Computed values

Crystal, Case, Method, Remark, Result
amorphous ternary oxide containing indium and zinc in a mole ratio of 1 to 5, "O atom (bonded to 3 Zn; to 4 Zn without the defect; 1.63 Å from the defect) at interstitial H (charge +1; as a hydroxyl; nearest metals Zn at 2.3 Å, Zn at 2.4 Å, Zn at 2.8 Å, Zn at 2.8 Å and Zn at 2.8 Å)", LAK on r2SCAN geometries, such values missed their lab check; a learned potential made the glass, C_Q(¹⁷O) 3.34 MHz
a-In–Ga–Zn–O with cation ratio In:Ga:Zn = 1:4:1, "O atom (bonded to 3 Ga; 3.12 Å from the defect) at an O vacancy (charge +2; the missing O was bonded to 1 In, 1 Ga and 1 Zn; nearest metals Zn at 2.2 Å, In at 2.4 Å, Ga at 2.7 Å, Ga at 3.2 Å and Ga at 3.8 Å)", LAK on r2SCAN geometries, such values missed their lab check; a learned potential made the glass, C_Q(¹⁷O) 4.90 MHz
amorphous ternary oxide containing gallium and zinc in a mole ratio of 5 to 1, "O atom (bonded to 2 Ga and 1 Zn; 3.44 Å from the defect) at an O vacancy holding one H (charge -1; as H on metal; the missing O was bonded to 3 Ga and 1 Zn; nearest metals Ga at 1.6 Å, Ga at 1.7 Å, Ga at 2.3 Å, Zn at 2.6 Å and Ga at 3.4 Å)", HSE06 on r2SCAN geometries, such values missed their lab check; a learned potential made the glass; metals trap two of the electrons, C_Q(¹⁷O) 5.90 MHz
a-In–Ga–Zn–O with cation ratio In:Ga:Zn = 10:1:1, "O atom (bonded to 2 In and 1 Ga; 2.83 Å from the defect) at an O vacancy holding one H (charge +1; as H on metal; the missing O was bonded to 3 In and 1 Ga; nearest metals Ga at 1.9 Å, In at 2.3 Å, In at 2.5 Å, In at 2.8 Å and In at 3.5 Å)", HSE06 on r2SCAN geometries, such values missed their lab check; a learned potential made the glass, C_Q(¹⁷O) -3.48 MHz
amorphous ternary oxide containing indium and zinc in a mole ratio of 1 to 2, "O atom (bonded to 1 In and 3 Zn; 2.84 Å from the defect) at interstitial H (charge -1; as a hydroxyl; nearest metals Zn at 2.3 Å, In at 2.4 Å, Zn at 2.5 Å, Zn at 2.6 Å and In at 3.1 Å)", HSE06 on r2SCAN geometries, "such values missed their lab check; a learned potential made the glass; it may ionize in a larger cell; metals trap two of the electrons, and in HSE06 such forms are almost never as stable as charge +1; includes a lasting rearrangement of the glass; the sign means little, as η is near 1", C_Q(¹⁷O) 1.52 MHz
amorphous ternary oxide containing gallium and zinc in a mole ratio of 1 to 5, "O atom (bonded to 1 Ga and 3 Zn; 2.84 Å from the defect) at an O vacancy (charge 0; the missing O was bonded to 1 Ga and 2 Zn; nearest metals Ga at 1.5 Å, Zn at 1.5 Å, Zn at 1.8 Å, Ga at 3.1 Å and Zn at 3.2 Å)", HSE06 on r2SCAN geometries, such values missed their lab check; a learned potential made the glass, C_Q(¹⁷O) -3.43 MHz
a-In–Ga–Zn–O with cation ratio In:Ga:Zn = 2:3:1, "O atom (bonded to 1 In, 2 Ga and 1 Zn; 2.51 Å from the defect) at an O vacancy holding one H (charge -1; as H on metal; the missing O was bonded to 2 In, 1 Ga and 1 Zn; nearest metals In at 1.7 Å, Zn at 2.2 Å, Ga at 2.3 Å, In at 3.1 Å and Ga at 3.4 Å)", LAK on r2SCAN geometries, "such values missed their lab check; a learned potential made the glass; it may ionize in a larger cell; metals trap two of the electrons, and in HSE06 such forms are almost never as stable as charge +1", C_Q(¹⁷O) 2.06 MHz
amorphous ternary oxide containing gallium and zinc in a mole ratio of 2 to 1, "O atom (bonded to 2 Ga and 1 Zn; 3.13 Å from the defect) at an O vacancy (charge 0; the missing O was bonded to 2 Ga and 1 Zn; nearest metals Ga at 1.7 Å, Zn at 1.7 Å, Ga at 2.4 Å, Ga at 3.2 Å and Ga at 3.5 Å)", r2SCAN, such values missed their lab check; a learned potential made the glass, C_Q(¹⁷O) 5.09 MHz; EFG asymmetry parameter η 0.78
a-In–Ga–Zn–O with cation ratio In:Ga:Zn = 1:1:4, "O atom (bonded to 1 Ga and 3 Zn; 3.36 Å from the defect) at interstitial H (charge +1; as a hydroxyl; nearest metals Zn at 2.4 Å, Zn at 2.5 Å, Zn at 2.5 Å, Zn at 2.7 Å and In at 3.2 Å)", HSE06 on r2SCAN geometries, such values missed their lab check; a learned potential made the glass, C_Q(¹⁷O) 4.09 MHz
a-In–Ga–Zn–O with cation ratio In:Ga:Zn = 1:1:2, "O atom (bonded to 2 In and 1 Ga at 1.84 to 2.13 Å), defect-free, quenched sample 7", HSE06 on r2SCAN geometries, such values missed their lab check; a learned potential made the glass, C_Q(¹⁷O) 5.43 MHz
amorphous ternary oxide containing gallium and zinc in a mole ratio of 1 to 2, "O atom (bonded to 4 Zn; 2.94 Å from the defect) at an O vacancy holding one H (charge +1; as H on metal; the missing O was bonded to 1 Ga and 3 Zn; nearest metals Zn at 1.7 Å, Zn at 2.3 Å, Zn at 2.5 Å, Zn at 2.6 Å and Ga at 3.3 Å)", LAK on r2SCAN geometries, "such values missed their lab check; a learned potential made the glass; includes a lasting rearrangement of the glass; the sign means little, as η is near 1", C_Q(¹⁷O) 1.41 MHz
amorphous In-Ga oxide (In:Ga = 1:1), "O atom (bonded to 2 In and 1 Ga; 2.41 Å from the defect) at interstitial H (charge -1; as H on metal; nearest metals Ga at 1.6 Å, In at 2.0 Å, Ga at 2.7 Å, In at 2.7 Å and Ga at 3.3 Å)", LAK on r2SCAN geometries, such values missed their lab check; a learned potential made the glass; usually not the lowest form at this charge, C_Q(¹⁷O) 3.46 MHz
a-In–Ga–Zn–O with cation ratio In:Ga:Zn = 2:1:3, "O atom (bonded to 3 In and 1 Zn; 2.61 Å from the defect) at an O vacancy holding one H (charge +1; as H on metal; the missing O was bonded to 3 In and 1 Zn; nearest metals In at 2.0 Å, In at 2.1 Å, Zn at 2.5 Å, In at 2.6 Å and Zn at 3.2 Å)", LAK on r2SCAN geometries, such values missed their lab check; a learned potential made the glass, C_Q(¹⁷O) -2.93 MHz
amorphous In-Ga-Zn oxide (In:Ga:Zn = 3:2:1), "O atom (bonded to 1 In, 1 Ga and 1 Zn at 1.83 to 2.15 Å) (the lower in coupling of 2 such), defect-free, quenched sample 7", r2SCAN, such values missed their lab check; a learned potential made the glass, C_Q(¹⁷O) 4.45 MHz; EFG asymmetry parameter η 0.77
a-InGaZnO4 (cooling rate 270 K/ps), "O atom (bonded to 2 In and 1 Ga; to 2 In, 1 Ga and 1 Zn without the defect; 3.87 Å from the defect) at interstitial H (charge +1; as a hydroxyl; nearest metals Zn at 2.6 Å, In at 2.6 Å, In at 2.7 Å, Zn at 2.9 Å and Ga at 3.2 Å)", HSE06 on r2SCAN geometries, such values missed their lab check; a learned potential made the glass; includes a lasting rearrangement of the glass, C_Q(¹⁷O) 4.37 MHz
amorphous ternary oxide containing indium and gallium in a mole ratio of 2 to 1, "O atom (bonded to 3 Ga; 2.50 Å from the defect) at an O vacancy holding one H (charge -1; as H on metal; the missing O was bonded to 2 In and 1 Ga; nearest metals Ga at 1.6 Å, In at 1.9 Å, In at 2.4 Å, In at 3.1 Å and Ga at 3.1 Å)", LAK on r2SCAN geometries, "such values missed their lab check; a learned potential made the glass; metals trap two of the electrons, and in HSE06 such forms are almost never as stable as charge +1", C_Q(¹⁷O) 5.30 MHz